DFT results

Compound; Symmetry; Case; Functional; Remark; Result; experimental value
ordered Hf0.25Zr0.5Ti0.25Si; #25; -; r²SCAN+rVV10; -; D(E) averaged from about 0.2 eV below to about 0.2 eV above EF 0.389 states/eV per atom; -
Fe5Co3; #229; -; revTPSS; -; "D(E) averaged from about 0.2 eV below to about 0.2 eV above EF 0.322 states/eV per atom; spin polarisation of the electronic states near the Fermi level -1.90 %; maximum site-projected spin moment 2.735 Bohr magnetons"; -
MnP-type FeAs; Pnma; -2.4% biaxial strain in the (010) plane; LDA; doubtful; D(E) averaged from about 0.2 eV below to about 0.2 eV above EF 1.019 states/eV per atom; -
Au; Im-3m; -; PBEsol; doubtful; D(E) averaged from about 0.2 eV below to about 0.2 eV above EF 0.284 states/eV per atom; -
TiVCo2; Pmm2; +2.4% biaxial strain in the (001) plane; PBE; -; "D(E) averaged from about 0.2 eV below to about 0.2 eV above EF 1.467 states/eV per atom; average vF 2.238 10⁵ m/s; energy relative to the unstrained structure 11.20 meV/atom; mean in-plane stress (negative in compression) 5.389 GPa"; -
GeNb3C3Sn; Pmm2; -; PBEsol; -; D(E) averaged from about 0.2 eV below to about 0.2 eV above EF 0.378 states/eV per atom; -
RuNiSi4; R-3m; -; SCAN; -; D(E) averaged from about 0.2 eV below to about 0.2 eV above EF 0.330 states/eV per atom; -
LaFeO3; #221; -; PBE; -; "D(E) averaged from about 0.2 eV below to about 0.2 eV above EF 0.488 states/eV per atom; spin polarisation of the electronic states near the Fermi level -57.89 %; maximum site-projected spin moment 2.663 Bohr magnetons"; LaFeO3 (Pnma): ordered moment 4.6 μB (for Fe)
ScFe5; #191; at a pressure of 6 GPa; r2SCAN; -; "D(E) averaged from about 0.2 eV below to about 0.2 eV above EF 0.669 states/eV per atom; spin polarisation of the electronic states near the Fermi level -50.32 %; maximum site-projected spin moment 2.533 Bohr magnetons"; -
PrCuO2; R-3m; -2% uniaxial strain along [1-100]; PBE; doubtful: the cells may be in different spin or electronic states, so their differences needn't come from the stated change; "D(E) averaged from about 0.2 eV below to about 0.2 eV above EF 1.001 states/eV per atom; average vF 0.574 10⁵ m/s; energy relative to the unstrained structure 0.353 meV/atom"; -
ordered CGe0.5Si0.5; #12; -; r2SCAN; -; D(E) averaged from about 0.2 eV below to about 0.2 eV above EF 0.225 states/eV per atom; -
TiTaNbC3; P3m1; -; PBE; -; D(E) averaged from about 0.2 eV below to about 0.2 eV above EF 0.306 states/eV per atom; -
BaSrGa4; Pmmm; -; PBEsol; -; D(E) averaged from about 0.2 eV below to about 0.2 eV above EF 0.487 states/eV per atom; -
delta2-MoN; -; biaxially strained by +2.25% in the (0001) plane; PBEsol; -; "D(E) averaged from about 0.2 eV below to about 0.2 eV above EF 0.474 states/eV per atom; average vF 6.832 10⁵ m/s; energy relative to the unstrained structure 19.95 meV/atom; mean in-plane stress (negative in compression) 14.38 GPa"; -
HfNb2WN4; #25; biaxially strained by +0.5% in the (001) plane; PBE; -; D(E) averaged from about 0.2 eV below to about 0.2 eV above EF 0.196 states/eV per atom; -
R8 Ge; -; at a pressure of 2.5 GPa; PBEsol; -; D(E) averaged from about 0.2 eV below to about 0.2 eV above EF 0.139 states/eV per atom; -
Mn2PI; #166; -; AM05; not the ground state; "D(E) averaged from about 0.2 eV below to about 0.2 eV above EF 0.759 states/eV per atom; average vF 2.349 10⁵ m/s; spin polarisation of the electronic states near the Fermi level -32.84 %; maximum site-projected spin moment 2.649 Bohr magnetons"; -
NbC; #187; -; PBE; -; "D(E) averaged from about 0.2 eV below to about 0.2 eV above EF 0.833 states/eV per atom; average vF 3.600 10⁵ m/s"; -
LiLaSnP2; #47; -; PBEsol; -; D(E) averaged from about 0.2 eV below to about 0.2 eV above EF 0.293 states/eV per atom; -
ordered In0.5Ga0.5As0.5Sb0.5; #156; biaxially strained by -1.6% in the (10-10) plane; PBE+D3(BJ); -; D(E) averaged from about 0.2 eV below to about 0.2 eV above EF 0.089 states/eV per atom; -
Si5C3Ge2; R3m; -; PBE; -; D(E) averaged from about 0.2 eV below to about 0.2 eV above EF 0.178 states/eV per atom; -
CoNiGe2; #25; same cell size and shape as CoNiSn2; PBE; -; "D(E) averaged from about 0.2 eV below to about 0.2 eV above EF 0.615 states/eV per atom; average vF 2.549 10⁵ m/s; spin polarisation of the electronic states near the Fermi level -49.54 %; maximum site-projected spin moment 0.946 Bohr magnetons"; -
Bi2Cd; I4/mmm; on the lattice of Bi2Pd; r²SCAN+rVV10; -; "D(E) averaged from about 0.2 eV below to about 0.2 eV above EF 0.457 states/eV per atom; average vF 10.77 10⁵ m/s"; -
AuCo3In4; #156; -; vdW-DF-C09; -; "D(E) averaged from about 0.2 eV below to about 0.2 eV above EF 0.918 states/eV per atom; spin polarisation of the electronic states near the Fermi level -52.49 %; maximum site-projected spin moment 1.595 Bohr magnetons"; -